Calculated properties

Crystal  Space group  Method  Result
PtAuIn3  P2/m  r2SCAN  ρ 11.49 g cm⁻³; mean nearest-neighbour (NN) spacing 2.756 Å; cell length a 5.706 Å; b 4.582 Å; c 8.146 Å; β angle of the conventional unit cell 92.03 deg
Ta3Zr3VBi2  P-62m  HSE06  density of electronic states g(E) within roughly 0.2 eV on either side of the Fermi level 0.589 states/eV per atom